Computed values

1. LaMn2SiN [Cmcm], -1.5% uniaxial strain along [100]: HSE06 magnetic moment per atom 0.00 μ_B/atom
2. MnPt2Co3 [No. 12]: HISS magnetic moment per atom 1.83 μ_B/atom
3. Ba2OsP2 [No. 139]: EV93 magnetic moment per atom 0.04 μ_B/atom
4. FeCu2Au [R-3m]: PBEsol+SOC magnetic moment per atom 0.67 μ_B/atom
5. MnFe11Ir4 [No. 221], (001) biaxial strain, ε = -0.8%: PBEsol magnetic moment per atom 2.09 μ_B/atom
6. FeCoAl2 [No. 123], P4/mmm configuration, 67% heteroatomic pairs: LDA magnetic moment per atom 0.10 μ_B/atom
7. PuSbTe [P4/nmm]: HSE03 magnetic moment per atom 1.59 μ_B/atom
8. ScMn6Al2Ge4 [No. 187], AFM stacking of FM (0001) layers: r2SCAN magnetic moment per atom 0.00 μ_B/atom
9. WCrPd6 [No. 25]: r2SCAN magnetic moment per atom 0.00 μ_B/atom
10. potassium hexafluoroiridate(V) (KIrF6) [No. 166]: mBJ magnetic moment per atom 0.25 μ_B/atom
11. LaNi7O12 [No. 204], under 9 GPa pressure: BEEF-vdW magnetic moment per atom 0.23 μ_B/atom
12. FeCo3Ni [Pmm2]: PBEsol (remark: not the ground state; doubtful: the cells may be in different spin or electronic states, so their differences needn't come from the stated change) magnetic moment per atom 0.50 μ_B/atom
13. Mn5Ga2Ge [I-4m2], +2% biaxial strain in the (001) plane, other dimensions held: HSE12s (remark: not the ground state) magnetic moment per atom 0.00 μ_B/atom
14. SrVF6 [No. 166], ferromagnetic configuration: TASK magnetic moment per atom 0.12 μ_B/atom
15. RuNb3CrN5 [Imm2]: r2SCAN magnetic moment per atom 0.34 μ_B/atom
16. CoPt2Cu2 [No. 164]: PBEsol+SOC magnetic moment per atom 0.41 μ_B/atom